Calculated properties

At the DD-PBE0 on HSE06 geometries level, a Fe_Ga-F_N pair in wurtzite gallium nitride (charge +1, spin 2, about Cs symmetry, nucleus: Ga with 4 N at 1.94 to 1.96 Å, 2.88 Å from the atom with the most spin, mean of 2 alike) shows a ⁶⁹Ga quadrupolar coupling constant C_Q of 3.32 MHz and a Voronoi atomic spin population ρ of 0.001 electrons.